Q: What does SevenNet-l3i5 (machine-learned potential) give for PtAu5 (Cmmm) (-2.4% biaxial strain in the (100) plane)?
A: The lowest zone-center optical phonon frequency (negative if imaginary) is 46.03 cm⁻¹.